With r2SCAN meta-GGA, we obtain for Sc3B2CHF (space group P3m1) a shear modulus of 104 GPa and a Young's modulus of 245 GPa.
Calculations on BaTi15C12O6 (space group P63/mcm) with r2SCAN meta-GGA yield a shear modulus of 96 GPa and a Young's modulus of 242 GPa.
With r2SCAN meta-GGA, we obtain for MgHgO2 (space group R-3m) a shear modulus of 29 GPa and a Young's modulus of 81 GPa.
With r2SCAN meta-GGA, we obtain for B2 rhodium aluminide (space group Pm-3m) a shear modulus of 117 GPa and a Young's modulus of 298 GPa.
Calculations on IrKTe2 (space group R-3m) with r²SCAN+rVV10 yield a shear modulus of 29 GPa and a Young's modulus of 74 GPa.
Calculations on GaBeZn2NaSe5 (space group P212121) with r2SCAN meta-GGA yield a shear modulus of 29 GPa and a Young's modulus of 73 GPa.
With r²SCAN+rVV10, we obtain for ordered Rb0.5Na0.25Li0.25SrI3 (space group C2/m) a shear modulus of 5 GPa and a Young's modulus of 13 GPa.
Calculations on Zn4Ni3Ta3K6As10 (space group P-4m2) with r²SCAN+rVV10 yield a shear modulus of 21 GPa and a Young's modulus of 54 GPa.
With r2SCAN meta-GGA, we obtain for AuW2Ta (space group P4/nmm) a shear modulus of 97 GPa and a Young's modulus of 258 GPa.
Calculations on Ta2Hf3Ca4N10 (space group C2/m) with r2SCAN meta-GGA yield a shear modulus of 123 GPa and a Young's modulus of 299 GPa.
Calculations on V2PbO7 (space group P21) with r²SCAN+U yield a shear modulus of 19 GPa and a Young's modulus of 48 GPa.
Calculations on Hg2H3F3O2 (space group P21) with r²SCAN+rVV10 yield a shear modulus of 10 GPa and a Young's modulus of 27 GPa.